DFT results

a free-standing (011) film of 8 cation layers cut from antipolar orthorhombic (Pbca) Hf0.5Zr0.5O2, indexed on a 10.0 × 5.2 × 5.1 Å cell, Hf and Zr in alternate planes, with 6 H2O taken up on each face per 73 Å² cell by r2SCAN+rVV10 (remark: not checked against measurements; some molecules are loosely bound and turn easily; sensitive to the arrangement of H) → mean bond distance from O to its 3 nearest-neighbor cations at the surface where the vacuum level is lower 2.12 Å, mean net Bader charge of O with 3 nearest-neighbor cations at the face with the lower E_vac -1.31 e, mean d(cation–OH) for OH bonded to 1 cation on the face with lower E_vac 2.17 Å, mean Bader charge on OH coordinated to 1 cation on the lower-vacuum-level side -0.71 e, average bond length d of OH with 2 cation neighbors on the lower-vacuum-level side 2.16 Å, average Bader charge of OH bonded to 2 cations on the surface with the lower vacuum level -0.70 e